Simulation summary

* hydroxylated monoclinic ZrO2(001), with 7.5 bridging OH per nm², surface Zr atom (bonded to 6 O, and to Cl of the adsorbate; 1.1 Å below the adsorbate-free surface's top heavy atom) beside the adsorbed product of the step O-H* + HfCl4 → O-HfCl3* + HCl, coverage 0.93 per nm²: r2SCAN+rVV10 (remark: the product may have lower forms) Zr-O bond length (min) 2.00 angstrom, Zr-O bond length (max) 2.29 angstrom, Zr(surface)-Cl(adsorbate) bond distance 2.90 angstrom